Computed values

Formula  Symmetry  Case  Theory  Remark  Fermi contact term of the ¹¹⁹Sn hyperfine interaction [MHz]  Axial component b of the tin-119 hyperfine tensor (A∥ = A$_{iso}$ + 2b) [MHz]
rutile tin dioxide  P4$_{2}$/mnm, #136  defect pair of a N atom occupying an O lattice site and a N atom occupying an O lattice site, charge -1, spin 1/2, about Cs symmetry, nucleus: Sn with 1 N at 2.02 Å and 5 O at 2.08 to 2.10 Å, 4.18 Å from the atom with the most spin, mean of 2 alike  PBEsol on HSE06 geometries  the isotropic part lacks core polarization  104  1.46